First-principles data

According to PBEsol, Ca3NdPd4 (P4/mmm) has a volume per atom of 21.2 A^3/atom.

At the SevenNet-0 (machine-learned potential) level, SnNi6Ca2C (R-3m, rhombohedral) (-1.2% (0001) biaxial strain) shows a volume per atom of 15.5 A^3/atom.

At the HSE06+D3(BJ) level, C2H2N6O4 (P21/c) (at 6 GPa) shows a computed minimum vertical band gap of 4.619 eV.

At the PET-MAD-S 1.6 (machine-learned potential) level, TcCaF6 (Fm-3m, cubic) (remark: without LO-TO splitting) shows a highest phonon wavenumber at q = 0 (without LO–TO splitting) of 630 cm-1.

At the HSEsol level, LiZrCoSi (F-43m) (on the lattice of LiZrIrSi) shows a computed energy band gap of 1.61 eV.

At the PBEsol level, Rh2Ta (Cmcm, orthorhombic) shows a D(E) averaged from about 0.2 eV below to about 0.2 eV above EF of 0.665 states/eV per atom and a ΔE relative to Pnma of 29.27 meV per atom.

At the PBEsol level, BeNa2GeO4 (I-4) shows a volume per atom of 11.2 A^3/atom.

According to r²SCAN+rVV10, In4AuPdLa12 (P-62m, hexagonal) has a volume per atom of 31.3 A^3/atom.